DFT results

formula	system	theory	zero-point vibrational energy (ZPVE) correction to the barrier from the adsorbed state [eV]	zero-point energy of the transition state relative to that of the isolated reactants [eV]	ΔZPE of adsorption prior to reaction [eV]
α-cristobalite SiO2(101) slab with 4.9 single Si–OH groups per square nanometer of surface	reaction O-Mg(C5H5)* + N2H4 → O-Mg(NHNH2)* + CpH (co-reactant's ligand exchange; following O-H* + MgCp2 → O-Mg(C5H5)* + CpH; the grafted Mg is bonded to one O and one OH of the surface), periodic cell with a 1.63 nm² cross section	r²SCAN+rVV10	-0.14	-0.06	0.08